First-principles data

At the PBEsol+D3 level, Ge4SnSiN8 [P1, no. 1] shows an average electron effective mass of 0.20 m₀.